First-principles data

crystal	system	method	remark	result
bare (110)-oriented In0.5Ga0.5As substrate	etch step CHF3(g) → CHF2 (on 1 As) + F (on 1 Ga) (CHF3 breaking its C-F bond), lateral cell size: 1.46 nm²	r²SCAN+rVV10	the alloy is an ordered stand-in; charges from the smooth valence density	Bader charge on the reacting Ga in the TS 0.93 e; Bader charge on the reacting C in the TS 1.54 e; Bader charge on the reacting F in the TS -0.70 e
otherwise clean GaAs(111)A-(2×2)	reaction AsH3(g) + Cl* → AsH2* + HCl(g) (exchange with a surface group; the molecule's H atom bonds to the surface group's Cl atom, and the rest of the molecule stays on the surface) at a surface Ga atom, H on an adjacent As, 1.66 nm² surface cell	r²SCAN+rVV10	-	Bader charge on the reacting Ga atom in the transition state 0.84 e; Bader charge on the reacting Cl atom in the transition state -0.48 e; Bader charge on the reacting As atom in the transition state 0.18 e; Bader charge on the reacting H atom in the transition state 0.26 e
(101) face of α-cristobalite (SiO2) bearing 4.9 single silanols (≡Si–OH) per square nanometre	reaction O-GaMe2* + glycol → O-GaMe(OCH2CH2OH)* + CH4 (co-reactant's ligand exchange; following O-H* + GaMe3 → O-GaMe2* + CH4; the grafted Ga is bonded to one O and one OH of the surface), computational cell spanning 1.63 nm^2	r²SCAN+rVV10	charges from the smooth valence density	net Bader charge of the reacting Ga at the TS 1.62 e; net Bader charge of the reacting C at the TS -0.53 e
otherwise clean GaP(110)	reaction Cl* + H* → HCl(g) (recombinative desorption) at two top atoms that face each other across a trough (Ga-Cl and P-H), 1.25 nm² cell	r²SCAN+rVV10	the saddle may be that of another motion; charges from the smooth valence density	net Bader charge of the reacting Ga at the TS 0.86 e; net Bader charge of the reacting P at the TS -0.78 e; net Bader charge of the reacting H at the TS 0.33 e; net Bader charge of the reacting Cl at the TS -0.29 e